DFT results

formula  symmetry  case  theory  electron band mass [m_e]
α-PbO  P4/nmm  +6.75% shear strain between [100] and [001]  HISS  0.34